Calculated properties

Calculations on an isolated pair of neutral Fe and Sn atoms (lowest electronic state found, head-on collision, by centre-of-mass energy) with scalar-relativistic r2SCAN (remark: not checked against measurements) yield a distance of closest approach r0 at E = 1 eV of 1.892 Å, a distance of closest approach r0 at E = 3 eV of 1.796 Å, a distance of closest approach r0 at E = 10 eV of 1.605 Å, a distance of closest approach r0 at E = 30 eV of 1.374 Å, a distance of closest approach r0 at E = 100 eV of 1.103 Å and a distance of closest approach r0 at E = 300 eV of 0.851 Å.
With scalar-relativistic Hartree-Fock, we obtain for an isolated neutral Zr–Mo atom pair (lowest-energy state found, zero impact parameter, as a function of c.m. collision energy) (remark: not checked against measurements) a distance of closest approach r0 at E = 3 eV of 1.966 Å, a distance of closest approach r0 at E = 10 eV of 1.629 Å, a distance of closest approach r0 at E = 30 eV of 1.389 Å, a distance of closest approach r0 at E = 100 eV of 1.134 Å, a distance of closest approach r0 at E = 300 eV of 0.909 Å and a distance of closest approach r0 at E = 1000 eV of 0.663 Å.
With scalar-relativistic MP2, we obtain for an isolated neutral F–Sr atom pair (lowest-energy state found, zero impact parameter, as a function of c.m. collision energy) (remark: not checked against measurements) a distance of closest approach r0 at E = 1000 eV of 0.4438 Å and a distance of closest approach r0 at E = 3000 eV of 0.2896 Å.
With scalar-relativistic MP2, we obtain for an isolated pair of neutral S and Ni atoms (lowest electronic state found, head-on collision, by centre-of-mass energy) (remark: not checked against measurements) a distance of closest approach r0 at E = 3000 eV of 0.3187 Å.
Calculations on an isolated neutral Y–Pd atom pair (lowest-energy state found, zero impact parameter, as a function of c.m. collision energy) with scalar-relativistic PBE0 (remark: not checked against measurements) yield a distance of closest approach r0 at E = 1000 eV of 0.676 Å and a distance of closest approach r0 at E = 3000 eV of 0.4778 Å.
Calculations on an isolated neutral P–Os atom pair (lowest-energy state found, zero impact parameter, as a function of c.m. collision energy) with scalar-relativistic ωB97M-V (remark: not checked against measurements; lacks spin-orbit coupling, which matters here) yield a distance of closest approach r0 at E = 1 eV of 1.627 Å, a distance of closest approach r0 at E = 3 eV of 1.575 Å, a distance of closest approach r0 at E = 10 eV of 1.457 Å, a distance of closest approach r0 at E = 30 eV of 1.282 Å, a distance of closest approach r0 at E = 100 eV of 1.038 Å and a distance of closest approach r0 at E = 300 eV of 0.811 Å.
Calculations on an isolated neutral Br–Y atom pair (lowest-energy state found, zero impact parameter, as a function of c.m. collision energy) with scalar-relativistic LDA (remark: not checked against measurements) yield a distance of closest approach r0 at E = 1000 eV of 0.624 Å and a distance of closest approach r0 at E = 3000 eV of 0.445 Å.
With scalar-relativistic Hartree-Fock, we obtain for an isolated pair of neutral O and Ga atoms (lowest electronic state found, head-on collision, by centre-of-mass energy) (remark: not checked against measurements) a distance of closest approach r0 at E = 1000 eV of 0.394 Å and a distance of closest approach r0 at E = 3000 eV of 0.2505 Å.
Calculations on an isolated neutral Al–Te atom pair (lowest-energy state found, zero impact parameter, as a function of c.m. collision energy) with scalar-relativistic LDA (remark: not checked against measurements) yield a distance of closest approach r0 at E = 1000 eV of 0.543 Å and a distance of closest approach r0 at E = 3000 eV of 0.366 Å.
Calculations on an isolated neutral Mo–Tc atom pair (lowest-energy state found, zero impact parameter, as a function of c.m. collision energy) with scalar-relativistic CCSD(T) (remark: not checked against measurements; less sure, as one determinant describes the pair poorly) yield a distance of closest approach r0 at E = 1 eV of 1.627 Å and a distance of closest approach r0 at E = 3 eV of 1.575 Å.
With scalar-relativistic LDA, we obtain for an isolated pair of neutral Y and W atoms (lowest electronic state found, head-on collision, by centre-of-mass energy) (remark: not checked against measurements) a distance of closest approach r0 at E = 300 eV of 0.935 Å, a distance of closest approach r0 at E = 1000 eV of 0.698 Å and a distance of closest approach r0 at E = 3000 eV of 0.515 Å.
Calculations on an isolated neutral O–Sn atom pair (lowest-energy state found, zero impact parameter, as a function of c.m. collision energy) with scalar-relativistic LDA (remark: not checked against measurements) yield a distance of closest approach r0 at E = 1000 eV of 0.466 Å and a distance of closest approach r0 at E = 3000 eV of 0.3009 Å.